Compound; Symmetry; Case; Functional; Remark; Result
Cr5Mo4; I4/mmm, tetragonal; -; r2SCAN meta-GGA; -; atomic volume 14.2 Å^3/atom
CuAg2PTe4; I-4, tetragonal; v(Cu) defect; a hydrogen-like model (on r2SCAN+rVV10's band mass); a hydrogen-like estimate; "HSE06 defect acceptor level above the VBM 0.02 eV; deepest defect transition level measured from the nearer of the VBM and CBM (HSE06) 0.02 eV"
Sc4YO; Cmcm, orthorhombic; -; r2SCAN meta-GGA; -; incompressibility 67 GPa
CuGa(SO4)2; C2/m; neutral O vacancy; HSE06 hybrid DFT; -; change in net magnetic moment per vacancy 0.00 Bohr magnetons